DFT results

Crystal  Case  Method  Remark  Result
hydrogen interstitial close to the amorphous Al<sub>2</sub>O<sub>3</sub>/amorphous In<sub>3</sub>GaZn<sub>2</sub>O<sub>8</sub> interface  amorphous Al<sub>2</sub>O<sub>3</sub> layer, 5.8 Å away from interface 1, bonded to 1 oxygen when the charge is +1 and to 2 aluminum when it is -1  r2SCAN meta-GGA  one site in one model; a metastable level in HSE06; its depth differs with its charge; the same calculation in HSE06 missed its lab check  transition level above valence band of amorphous In3GaZn2O8 (0/-1) 1.11 eV
Al on In's site near the interface of amorphous HfO2 on amorphous In3GaZn2O8  1.5 Å into the amorphous In3GaZn2O8 from interface 1  r2SCAN meta-GGA  one site in one model; one charge is only metastable; the glass itself may hold the carrier; the same calculation in HSE06 missed its lab check  transition level above valence band of amorphous In3GaZn2O8 (+1/0) -0.14 eV